Simulation summary

rhombohedral CaPaP2 (No. 166) | r2SCAN | mass per unit volume 5.82 g/cc | formation energy with respect to competing phases 32 meV per atom | atomisation energy per atom 5.25 eV per atom | density of states at the Fermi energy 0.62 per eV per atom
orthorhombic NaYGeO4 (No. 62) | r²SCAN, of the electrons alone, at long wavelengths | refractive index n 1.753 | optical anisotropy Δn 0.044
AgIr2S4 (Fd-3m), wavelength: 555, thickness: 200 | PBEsol | lowest plasma energy E_p over electric-field directions 2.14 eV | ratio of the two largest principal plasma energies (smaller/larger) 1 | optical transmission window width above the lowest-energy plasmon 0.00 eV | optical reflectance for 555 nm light 33 % | plasmonic figure of merit −ε′/ε″ at 555 nm 0.00 | L* colour parameter 65
monoclinic Pb2(C2O4)Cl2 (No. 12) | r2SCAN | ε(0) 31.6
monoclinic LiSbS2 (No. 15) | vdW-DF-cx | computed band-gap energy 0.00 eV
trigonal Mg3Br5F (No. 157) | HSE06 | computed smallest direct band-gap energy E_g,dir 5.30 eV
LiBeAs (P4/nmm) | rev-vdW-DF2 | ΔE_f -0.52 eV per atom
cubic TiTc2Al (No. 225) | r2SCAN | ΔE_f -0.41 eV per atom